compound; space group; case; theory; result
Hf2Co12P7; P-6; -; r2SCAN meta-GGA; "DOS near EF (about ±0.4 eV) 0.412 states/eV per atom; spin polarization near the Fermi level 14.42 %; maximum atom-resolved spin moment 1.258 μ_B"
SrCu4Sn2; I4/mcm; (101) slab, 5.6 Å thin film; HSE06 hybrid DFT; DOS near EF (about ±0.2 eV) 0.390 states/eV per atom